DFT results

the gas-phase dissociative electron attachment e⁻ + Mo(OH) → Mo + OH⁻
functional: B2GP-PLYP-D3(BJ)//ωB97X-D3(BJ)
remark: not checked against measurements
thermochemical threshold at 0 K: 1.91 eV

dissociative electron attachment to gas-phase AlBrI yielding I⁻ and AlBr
functional: ωB97M-V//ωB97X-D3(BJ)
remark: not checked against measurements
thermochemical threshold at 0 K: -1.56 eV